SevenNet-0 (machine-learned potential) run on tetragonal CuNiRh (P4mm, no. 99) finished: lowest optical phonon at the zone centre (negative if imaginary) = 78.03 cm⁻¹
PET-OMat-S (machine-learned potential) run on tetragonal CuNbPd2 (P4/mmm, no. 123) (remark: doubtful: the cell is unstable against strain in DFT) finished: shear modulus (Hill average) = 17.24 GPa, Young's modulus (Hill average) = 49.82 GPa, elastic constant C11 = 167.7 GPa, elastic constant C12 = 146.8 GPa, elastic constant C13 = 134.7 GPa, elastic constant C33 = 184.1 GPa
PET-MAD-S 1.6 (machine-learned potential) run on orthorhombic Li3Na3Po2Te (Imm2, no. 44) finished: transverse speed of sound in a polycrystal = 1.583 km/s, elastic Debye temperature = 171.1 K
PBEsol run on Rh3AsP (I212121) (remark: doubtful: the cell and its end members may not have kept one structure) finished: energy of mixing from Rh3P2 and Rh3As2 in the P-4m2 structure = -0.088 meV/atom